Sc3AlO6 (space group R3) was studied in PBE, where its ρ equals 3.88 g/cm³, its energy above the convex hull of competing phases equals 69 meV/atom and its crystal binding energy relative to isolated atoms equals 6.79 eV per atom.